At the r²SCAN level, Mg7Zn2 in No. 164 shows a Vzz(Zn) of 1.19 ×10²¹ V/m², an EFG asymmetry parameter η at the Zn site of 0.00, a size of the Zn NMR quadrupolar coupling CQ of 3.50 MHz and a Zn NQR frequency ν_NQR (highest line) of 1.05 MHz.
According to HSE06, SrCaCl2F2 in No. 129 has a computed direct band gap of 6.95 eV and a computed electronic band gap Eg with SOC included of 6.91 eV.
According to r2SCAN+rVV10, BaBi3 in No. 63 has a reflectance trough wavelength of 420 nm and a reflectance R(λ_dip) of 44 %.
At the r²SCAN level, Pd9Pt2Zn in No. 123 shows a Pt magnetic moment of 0.35 μB.
According to r2SCAN+rVV10 shifted to the HSE06 gap, C11H12O3 in C2 has a long-wavelength limit of the optical refractive index n∞ of 1.80, an ε_inf of 3.23, a n(589 nm) of 1.86, an optical birefringence (λ → ∞) of 0.407, a refractive-index anisotropy at 589 nm of 0.475 and an Abbe number of 18.
According to r²SCAN, Sr2Ni2Zn15 in No. 166 has an average Bader volume of Sr of 18.1 Å³, an average Bader volume of Ni of 14.7 Å³ and an average Bader volume of Zn of 15.9 Å³.
According to r²SCAN, FeNiRh4Ga2 in No. 123 has an electronic DOS at the Fermi energy of 0.64 per eV per atom.
At the r2SCAN+U level, RbYMnWO6 in P21 shows a conduction-band density-of-states effective mass of 6.8 m_e, a CB effective density of states at 300 K of 4.4e+20 cm^-3, an energy separation to the next conduction band of the same spin of 0.00 eV, an effective hole mass of 5.3 m_e, a mh* (DOS) of 11 m_e and an effective density of states in the valence band at 300 K of 9.6e+20 cm^-3.
According to r²SCAN, Ca3Pd4Ga2 in No. 12 has an electronic DOS at the Fermi energy of 0.44 per eV per atom.
At the r²SCAN level, ZrTi2InB in No. 123 shows a Zr 4d PDOS per atom integrated over occupied states of 3.0, a normalized first moment of the occupied Zr 4d projected density of states about EF of -2.17 eV, a Ti 3d PDOS per atom integrated over occupied states of 2.8, a normalized first moment of the occupied Ti 3d projected density of states about EF of -1.63 eV, an In 5s PDOS per atom integrated over occupied states of 1.2 and a normalized first moment of the occupied In 5s projected density of states about EF of -6.00 eV.
At the r²SCAN level, TiPd5Cu4 in No. 123 shows an average Bader volume of Ti of 9.2 Å³, an average Bader volume of Pd of 16.5 Å³ and an average Bader volume of Cu of 11.3 Å³.
According to r2SCAN+rVV10, C18H20CdN6O8 in No. 2 has a conduction-band effective mass of 9.30 m_e.
At the r2SCAN+rVV10 level, C10H12CoNO7P in No. 2 shows a cell volume per atom of 8.8 Å3/atom.
At the r²SCAN level, FeCoIrGa in No. 216 shows a computed band gap of 0.00 eV.
According to r2SCAN+rVV10, C14H10O2N2Br2 in No. 2 has a N 2p PDOS per atom integrated over occupied states of 3.3, a centre of gravity of the occupied N 2p states with respect to the top of the valence band of -4.65 eV, a Br 4p PDOS per atom integrated over occupied states of 5.0 and a centre of gravity of the occupied Br 4p states with respect to the top of the valence band of -2.93 eV.
According to r2SCAN+rVV10, As8Te3 in R-3m has a stiffness coefficient c11 of 122 GPa, a stiffness coefficient c12 of 34.9 GPa, a stiffness coefficient c13 of 28.4 GPa, a stiffness coefficient c33 of 30.4 GPa, a stiffness coefficient c44 of 30.0 GPa and a stiffness coefficient c14 of -17.7 GPa.